Simulation summary

Cd2GeSiAs4 in I-42m, tetragonal by LDA => enthalpy of formation 0.00 eV atom⁻¹
Ta4VN5 in P-6m2 by HSE06 => volume per atom 10.2 Å3/atom
2H-YCuO2 in P63/mmc, at 2.5 GPa by r2SCAN => lowest optical-branch frequency at the BZ center (negative for an imaginary mode) 32.63 cm^-1, orientation-averaged phonon thermal conductivity at room temperature 18.26 W/(m·K), lattice thermal conductivity perpendicular to the c axis at room temperature 17.34 W/(m·K), lattice thermal conductivity κ_L along c at room temperature 20.10 W/(m·K), Tr(κ_L)/3 at room temperature with zero isotopic mass variance 18.51 W/(m·K)
NiO2F2 in P-1, triclinic, on the lattice of PdO2F2 by GW (G₀W₀@r²SCAN) => calculated minimum direct band gap 2.436 eV
Bi2Si2O7 in C2/m, monoclinic by r²SCAN+D3(BJ)-ATM => volume per atom 13.7 Å3/atom
LaZrPd2Ge2 in P-3m1 by r2SCAN (remark: without LO-TO splitting) => highest optical phonon frequency at Γ 216 cm^-1
η-Mn3N2 in I4/mmm, tetragonal, +3% biaxial strain in the (001) plane by r2SCAN (remark: doubtful: two programs disagree under PBEsol) => ⟨σ_∥⟩ (tension positive) 8.479 GPa
MnP-type WP in Pnma, +1% biaxial strain in the (010) plane by r2SCAN => electronic DOS in a window of about ±0.2 eV centered on the Fermi energy 0.386 states/eV per atom, ΔE vs. the undeformed cell 4.506 meV atom⁻¹, ⟨σ_∥⟩ (tension positive) 4.867 GPa